DFT results

When SrAlAgSn2 [I-4m2, tetragonal] is calculated with PET-OMat-S (machine-learned potential), the lowest ω_opt(Γ) (< 0 if imaginary) is -62.21 cm⁻¹.